Computed values

We ran transition-state theory on optB88-vdW//r2SCAN+rVV10 on MoCl5 adsorbed on a full inhibitor layer of iodoethane (bound by EtI → C2H5* + I*; 2.6 per nm²), less one molecule per cell, on bare (110) face of molybdenum (1.54 nm² cell) (remark: not checked against measurements; the inhibitors move aside, over an unknown barrier; with estimated vibrations) and found that its Arrhenius Ea for molecular desorption at 400 °C is 4.48 eV, its lg(k_des/s⁻¹), molecular desorption, T = 250 °C is -25.1, its lg(k_des/s⁻¹), molecular desorption, T = 400 °C is -15.5 and its lg(k_des/s⁻¹), molecular desorption, T = 550 °C is -9.4.
We ran transition-state theory on r2SCAN+rVV10 on the reaction [C5H7O2]* + Ru(cymene)(chd) → [C5H7O2]Ru(cymene)* + chd (Ru(cymene)(chd) = (1,3-cyclohexadiene)(p-cymene)ruthenium) at a full inhibitor layer of acetylacetone (enol) (bound by Hacac → C5H7O2* + ½ H2; 3.4 per nm²) on bare TiN(100) (1.78 nm² cell, gas at 10 Pa) (remark: not checked against measurements; from a constrained structure, not a true saddle; with estimated vibrations) and found that its base-10 logarithm of the reactive sticking coefficient, 250 °C is -52.1.
When the reaction O-H* + Ru(EtCp)2 → O-Ru(EtCp)* + EtCpH (Ru(EtCp)2 = bis(ethylcyclopentadienyl)ruthenium) at a full inhibitor layer of aniline (bound by aniline + OH* → C6H6N* + H2O; 4.9 per nm²) on hydroxylated wurtzite ZnO(0001), with 5.6 bridging OH per nm² (1.44 nm² cell) is calculated with optB88-vdW//r2SCAN+rVV10 (remark: not checked against measurements; from a constrained structure, not a true saddle; the polar slab has an unscreened field), the transition-state energy referenced to the reactants at infinite separation is 8.83 eV, the activation barrier relative to the adsorbed state is 9.81 eV and the ΔETS, inhibited minus uninhibited surface, each at its best site is 8.23 eV.
When the reaction [C6H5N]H* + Hf(NMe2)4 → [C6H5N]Hf(NMe2)3* + HNMe2 (Hf(NMe2)4 = tetrakis(dimethylamido)hafnium) at a full inhibitor layer of aniline (bound by aniline → C6H6N* + H*; 1.7 per nm²), less one molecule per cell, on bare amorphous HfO2 (1.19 nm² cell, gas at 10 Pa) is calculated with transition-state theory on ωB97M-V//r2SCAN+rVV10 (remark: not checked against measurements; one patch of a glass that a learned potential made; the reference layer relaxed to a lower form; with estimated vibrations), the log10 of the site-normalised net rate (s⁻¹) at 150 °C, parallel reactions not considered is -3.5, the log10 of the site-normalised net rate (s⁻¹) at 250 °C, parallel reactions not considered is -0.3 and the log10 of the site-normalised net rate (s⁻¹) at 350 °C, parallel reactions not considered is 1.8.
When the reaction C3H7O* → C3H6 + OH* at a full inhibitor layer of isopropanol (bound by iPrOH → C3H7O* + ½ H2; 4.0 per nm²) on bare (110) face of tungsten (1.48 nm² cell) is calculated with transition-state theory on rev-vdW-DF2//r2SCAN+rVV10 (remark: r2SCAN+rVV10 missed its lab check on layers' densities and losses; the loss may only thin the layer; with estimated vibrations), the log10 of the site-normalised net rate (s⁻¹) at 150 °C, parallel reactions not considered is 2.2, the log10 of the site-normalised net rate (s⁻¹) at 250 °C, parallel reactions not considered is 4.4, the log10 of the site-normalised net rate (s⁻¹) at 350 °C, parallel reactions not considered is 5.8 and the log10 of the site-normalised net rate (s⁻¹) at 450 °C, parallel reactions not considered is 6.9.
When the initial uptake of dimethylbis(methylcyclopentadienyl)hafnium with no inhibitor on bare Cu(111) surface relative to amorphous TiO₂ with 4.1 OH nm⁻² (precursor at 10 Pa) is calculated with transition-state theory on rev-vdW-DF2//r2SCAN+rVV10 (no better than guessing on published processes) (remark: this method missed its lab check on sticking probabilities; first steps on ideal surfaces, not a film's selectivity; one patch of a glass that a learned potential made; the limits are for a further step that takes 1 s or no time; this approach missed its lab check on selectivity; uptake on Cu(111) may be too high), the lower limit of log_10[R_uptake(Cu(111))/R_uptake(TiO₂)] at 150 °C is -9.7, the lower limit of log_10[R_uptake(Cu(111))/R_uptake(TiO₂)] at 250 °C is -8.6, the lower limit of log_10[R_uptake(Cu(111))/R_uptake(TiO₂)] at 350 °C is -7.3, the upper estimate of log10 of the uptake rate on Cu(111) relative to TiO₂ at 150 °C is -6.5, the upper estimate of log10 of the uptake rate on Cu(111) relative to TiO₂ at 250 °C is -6.4 and the upper estimate of log10 of the uptake rate on Cu(111) relative to TiO₂ at 350 °C is -5.8.
When the reaction Ru(EtCp)2 → C14H17Ru* + H* (by C-H scission; Ru(EtCp)2 = bis(ethylcyclopentadienyl)ruthenium) at a full inhibitor layer of butyltrihydroxysilane (bound by Si(nBu)(OH)3 → SiC4H11O3* + ½ H2; 5.4 per nm²), less one molecule per cell, on bare Cu(111) (1.48 nm² cell) is calculated with optB88-vdW//r2SCAN+rVV10 (remark: not checked against measurements; the inhibitors move aside, over an unknown barrier; the reference layer relaxed to a lower form), the E(adsorbed products) − E(separated reactants) is 2.13 eV.
When H2 adsorbed on a full inhibitor layer of isopropanol (bound by iPrOH → C3H7O* + ½ H2; 3.8 per nm²) on bare Ru(0001) (1.57 nm² cell, gas at 10 Pa) is calculated with transition-state theory on optB88-vdW//r2SCAN+rVV10 (remark: r2SCAN+rVV10 missed its lab check on layers' densities and losses; the adsorbed molecule has a nearly broken bond), the log10 θ_mol,eq (fractional, non-reactive) at 250 °C is -8.3.
We ran transition-state theory on optB88-vdW//r2SCAN+rVV10 on the reaction Cl* + MoF6 → F* + MoF5Cl on (0001)-oriented β-Si₃N₄ surface functionalized with chlorine at 6.0 atoms/nm² and NH at 6.0 groups/nm² (1.50 nm² cell, gas at 10 Pa) (remark: r2SCAN+rVV10 missed its lab check on sticking probabilities; with estimated vibrations) and found that its log10 of the site-normalised net rate (s⁻¹) at 150 °C, parallel reactions not considered is -18.3, its log10 of the site-normalised net rate (s⁻¹) at 250 °C, parallel reactions not considered is -14.9, its log10 of the site-normalised net rate (s⁻¹) at 350 °C, parallel reactions not considered is -12.5 and its log10 of the site-normalised net rate (s⁻¹) at 450 °C, parallel reactions not considered is -10.8.
When H2 adsorbed on amorphous Ta2O5 with 4.7 OH per nm², carrying the product of O-H* + Ru(dmpd)2 → O-Ru(dmpd)* + Hdmpd (1.27 nm² cell) is calculated with transition-state theory on ωB97M-V//r2SCAN+rVV10 (remark: not checked against measurements; one patch of a glass that a learned potential made; the precursor's own reaction is doubtful; the reference surface relaxed to a lower form; the slab has a lower form), the Arrhenius Ea for molecular desorption at 250 °C is 0.38 eV, the lg(k_des/s⁻¹), molecular desorption, T = 150 °C is 11.1, the lg(k_des/s⁻¹), molecular desorption, T = 250 °C is 11.9, the lg(k_des/s⁻¹), molecular desorption, T = 350 °C is 12.5 and the lg(k_des/s⁻¹), molecular desorption, T = 450 °C is 12.9.
When the reaction RuCp2 → Ru(C5H5)* + C5H5* (RuCp2 = bis(cyclopentadienyl)ruthenium) on OH-terminated amorphous InGaZnO₄ (6.9 OH nm⁻²) (1.16 nm² cell, gas at 10 Pa) is calculated with transition-state theory on optB88-vdW//r2SCAN+rVV10 (remark: r2SCAN+rVV10 missed its lab check on sticking probabilities; one patch of a glass that a learned potential made; other bonds change too; the saddle may be that of another motion; the slab has a lower form; with estimated vibrations), the log10 k_fwd (k_fwd in s⁻¹, adsorbed reactant) at 250 °C is -10.3.
When the reaction [C2H3O2]* + MoO2Cl2 → Cl* + [C2H3O2]MoO2Cl* at a full inhibitor layer of acetic acid (bound by AcOH + OH* → C2H3O2* + H2O; 4.1 per nm²) on amorphous MoO3 with 4.1 OH per nm² (a model of molybdenum's native oxide) (1.46 nm² cell, gas at 10 Pa) is calculated with transition-state theory on optB88-vdW//r2SCAN+rVV10 (remark: not checked against measurements; a structure isn't fully relaxed; from a constrained structure, not a true saddle; one patch of a glass that a learned potential made; the reference layer relaxed to a lower form; with estimated vibrations), the Arrhenius parameter Ea for the rate constant from the adsorbed state at 400 °C is 0.93 eV, the log10 k_fwd (k_fwd in s⁻¹, adsorbed reactant) at 400 °C is 6.3, the lg(k_rev/s⁻¹), T = 400 °C is 6.2 and the log10(forward TOF / s⁻¹) at 400 °C, without the back reaction is -1.9.